compound; symmetry; system; method; remark; result
ordered Zr₀.₅Ti₀.₅S₂; #10; isolated sheet, 2 layers; r2SCAN+D3(BJ); -; electron effective mass m* 0.51 m0
Zr2CrIr2CuAl2; P-4m2; In substituting for Ir (site 2 of 2), 1 in 8; MACE-MPA-0 (machine-learned potential); -; substitutional energy 2.44 eV
Ti₃In₂ (101̄1); #166; 7.8 Å film; hybrid DFT (HSE06); -; net magnetization 0.72 Bohr magnetons per atom
Ca₃ZrPd₄; #123; Zr-site Hf, 1 in 4; DFT (r2SCAN); -; density of states N(E) averaged over approximately E_F ± 0.4 eV 0.463 states/eV per atom
Ti₅P₃; #193; neutral P vacancy, 32-atom cell, P-rich; hybrid DFT (HSE06); doubtful: it includes the strain energy of another functional's geometry; defect formation energy 4.24 eV
Mo₃SnS₆Se₂; #156; -; GFN1-xTB (tight binding); -; density of states N(E) averaged over approximately E_F ± 0.4 eV 0.120 states/eV per atom
ScNiNO; #47; -; PBEsol+DMFT; -; "largest long-lived d-shell local moment in the paramagnetic state 1.847 μ_B; largest instantaneous d-shell moment m_inst 1.897 μ_B"
β-InSe; -; In-site Si, 1 in 16; PET-OMat-S+D3(BJ) (machine-learned potential); -; substitutional energy 1.19 eV
HfTa₂TiO₈; #8; neutral O vacancy (site 7 of 8), 36-atom cell, from the pure elements; r2SCAN+D3(BJ); -; defect formation energy 6.36 eV
Hf2Nb2CN2; Imm2; (100) surface, 4.4 Å film; hybrid DFT (HSE06); doubtful: it includes the strain energy of another functional's geometry; surface energy per unit area 1.75 J m⁻²
Ta₂Mo₃; #123; -; HISS; -; density of states N(E) averaged over approximately E_F ± 0.4 eV 0.518 states/eV per atom
Sn2Sb2Se5; P-3m1; -; rVV10; -; "C33 54.13 GPa; C44 31.06 GPa; Poisson's ratio ν_H in the Hill approximation 0.257"
Pd₇InGe₂; #139; -; DFT (r2SCAN); -; average volume per atom 16.2 Å³/atom
Hf₃MnN (1 1 0); #63; 9.3 Å film; PBEsol+DMFT; -; "largest long-lived d-shell local moment in the paramagnetic state 3.551 μ_B; largest instantaneous d-shell moment m_inst 3.677 μ_B"
Zr₄S₅SeTe₂; #6; isolated sheet, 2 layers; HSE06+D3(BJ); doubtful: this k-mesh is coarse for a metal; E_vac − E_CBM 5.01 eV
Cs2CaCd2S4; C2/m; (010) surface, 4.2 Å film; hybrid DFT (HSE06); -; calculated band gap 2.75 eV